{"compound": "PtNi4CuAl6", "space_group": "#6", "system": "+1.5% strain applied along the [010] axis", "method": "PBE", "density of states within about 0.4 eV of the Fermi level [states/eV per atom]": 0.330}
{"compound": "cubic SrVO3", "space_group": "Pm-3m", "system": "spins ferromagnetic", "method": "PW91", "density of states within about 0.4 eV of the Fermi level [states/eV per atom]": 0.344, "spin polarisation near the Fermi level [%]": 16.70}
{"compound": "C14 ZrMn2", "space_group": "#194", "system": "+1.5% strain applied along the [11-20] axis", "method": "PBE", "density of states within about 0.4 eV of the Fermi level [states/eV per atom]": 1.248, "spin polarisation near the Fermi level [%]": 13.23, "largest spin moment on one atom [μB]": 0.921}
{"compound": "WMo5N6", "space_group": "C2/m", "system": "+1% uniaxial strain along [001]", "method": "PBEsol", "density of states within about 0.4 eV of the Fermi level [states/eV per atom]": 0.469, "energy relative to the unstrained cell [meV/atom]": 2.041, "uniaxial stress, positive in tension [GPa]": 6.903}
{"compound": "Hf2ZrTaO8", "space_group": "#25", "system": "+0.5% (001) biaxial strain", "method": "PBE", "remark": "doubtful", "density of states within about 0.4 eV of the Fermi level [states/eV per atom]": 0.292}
{"compound": "CoP3", "space_group": "#204", "method": "PW91", "remark": "doubtful", "density of states within about 0.4 eV of the Fermi level [states/eV per atom]": 0.049}
{"compound": "Pt3Ni4Ge3Si", "space_group": "#156", "system": "+0.8% (0001) biaxial strain", "method": "r²SCAN", "density of states within about 0.4 eV of the Fermi level [states/eV per atom]": 0.418}
{"compound": "Lu2Zn17", "space_group": "R-3m", "system": "+2.4% biaxial strain in the (0001) plane", "method": "r²SCAN", "density of states within about 0.4 eV of the Fermi level [states/eV per atom]": 0.221, "energy relative to the unstrained cell [meV/atom]": 10.86, "mean in-plane stress, positive in tension [GPa]": 4.593}
{"compound": "Fe3CoPt3Ni5", "space_group": "#25", "system": "-2.25% (001) biaxial strain", "method": "RPBE", "density of states within about 0.4 eV of the Fermi level [states/eV per atom]": 0.810, "spin polarisation near the Fermi level [%]": -53.27, "largest spin moment on one atom [μB]": 3.071}
{"compound": "Ge11C", "space_group": "#156", "system": "+1.6% (0001) biaxial strain", "method": "SCAN", "density of states within about 0.4 eV of the Fermi level [states/eV per atom]": 0.080}
{"compound": "Nb3TaSi8", "space_group": "#21", "method": "MS2", "density of states within about 0.4 eV of the Fermi level [states/eV per atom]": 0.302}
{"compound": "SbBP2", "space_group": "#156", "system": "pressure: 3 GPa", "method": "LDA", "density of states within about 0.4 eV of the Fermi level [states/eV per atom]": 0.287}
{"compound": "BaCuF4", "space_group": "#36", "system": "[001] axis strained by -3%, remaining dimensions unchanged", "method": "LDA", "remark": "doubtful", "density of states within about 0.4 eV of the Fermi level [states/eV per atom]": 0.296, "energy relative to the unstrained cell [meV/atom]": 5.319, "uniaxial stress, positive in tension [GPa]": -4.654}
{"compound": "Cu2CdSnO4", "space_group": "P312", "system": "+1% biaxial strain in the (10-10) plane", "method": "PBEsol", "density of states within about 0.4 eV of the Fermi level [states/eV per atom]": 0.176, "energy relative to the unstrained cell [meV/atom]": 2.002, "mean in-plane stress, positive in tension [GPa]": 2.329}
{"compound": "TiW2NbO8", "space_group": "Pmmm", "system": "+1% uniaxial strain along [010]", "method": "PBE", "density of states within about 0.4 eV of the Fermi level [states/eV per atom]": 0.487, "energy relative to the unstrained cell [meV/atom]": 1.578, "uniaxial stress, positive in tension [GPa]": 4.715}
{"compound": "RuZrMo4N6", "space_group": "P3m1", "system": "on the lattice of HfZrMo4N6", "method": "LDA", "density of states within about 0.4 eV of the Fermi level [states/eV per atom]": 0.569}
{"compound": "Ti2NbN3", "space_group": "#59", "method": "TPSS", "density of states within about 0.4 eV of the Fermi level [states/eV per atom]": 0.438}
{"compound": "Sr2Hg2CTe", "space_group": "#174", "system": "pressure: 0.5 GPa", "method": "BLYP", "density of states within about 0.4 eV of the Fermi level [states/eV per atom]": 0.271}
{"compound": "GePtS2Se2", "space_group": "#156", "system": "+3% (0001) biaxial strain", "method": "PBE+D3(BJ)", "remark": "doubtful: the average over energy may be far from the value at the Fermi level itself, and can even change the other way", "density of states within about 0.4 eV of the Fermi level [states/eV per atom]": 0.210}
{"compound": "NbSTe", "space_group": "#187", "system": "P-6m2 atomic arrangement with 5% mixed pairs", "method": "rev-vdW-DF2", "remark": "doubtful", "density of states within about 0.4 eV of the Fermi level [states/eV per atom]": 0.765}
{"compound": "Ni2PAs", "space_group": "Amm2", "system": "Amm2 order with 61% unlike pairs", "method": "PBE", "density of states within about 0.4 eV of the Fermi level [states/eV per atom]": 0.577, "energy relative to the Amm2 order with 39% unlike pairs [meV/atom]": 21.66}
{"compound": "NbB2", "space_group": "#194", "system": "pressure: 8 GPa", "method": "RPBE", "density of states within about 0.4 eV of the Fermi level [states/eV per atom]": 0.115}
{"compound": "NiCu8Pt3", "space_group": "#119", "method": "r²SCAN", "remark": "doubtful", "density of states within about 0.4 eV of the Fermi level [states/eV per atom]": 0.532}
{"compound": "TiCo6Ge6", "space_group": "#191", "system": "-3.6% (11-20) biaxial strain", "method": "r²SCAN", "density of states within about 0.4 eV of the Fermi level [states/eV per atom]": 0.588}